rhombohedral MgZnSeS [R3m]
functional: hybrid DFT (HSE06)
energy of formation: -1.21 eV/atom

monoclinic Fe2Ge3O8 [C2/m]
functional: r2SCAN+U
energy of formation: -1.77 eV/atom

cubic titanium trialuminide
functional: DFT (r2SCAN)
energy of formation: -0.41 eV/atom
observed: TiAl3 (γ, I4/mmm): formation enthalpy -142.3 kJ/mol, or -0.3687 eV/atom

tetragonal Sn3Te [P4/mmm]
functional: r2SCAN+rVV10
energy of formation: -0.07 eV/atom

rhombohedral CdIn4P4Se [R3m]
functional: r2SCAN+rVV10
energy of formation: -0.41 eV/atom

Cu7Ge [Fm-3m]
functional: DFT (r2SCAN)
energy of formation: 0.01 eV/atom

orthorhombic BiV3O9 [C2221]
functional: DFT (r2SCAN)
energy of formation: -2.27 eV/atom

orthorhombic La2MgIn3 [Fmmm]
functional: r2SCAN+rVV10
energy of formation: -0.59 eV/atom

monoclinic LaTaO4 [P21/c]
functional: hybrid DFT (HSE06)
energy of formation: -3.36 eV/atom

MnI2 [P-3m1]
functional: r2SCAN+rVV10
energy of formation: -0.81 eV/atom
observed: formation enthalpy -0.857 eV/atom (298 K)

orthorhombic zinc monoarsenide (ZnAs) [Pbca]
functional: DFT (r2SCAN)
energy of formation: -0.20 eV/atom

triclinic Gd3LuMo6O24 [P1]
functional: DFT (r2SCAN)
energy of formation: -2.70 eV/atom

rhombohedral BaAlBO4 [R3]
functional: DFT (r2SCAN)
energy of formation: -3.09 eV/atom

monoclinic Cu2ZnSiTeS3 [Cm]
functional: r2SCAN+rVV10
energy of formation: -0.52 eV/atom

Ti5NbRh6 [Immm]
functional: DFT (r2SCAN)
energy of formation: -0.79 eV/atom

orthorhombic Sr2Ag2Sn3 [Cmcm]
functional: r2SCAN+rVV10
energy of formation: -0.52 eV/atom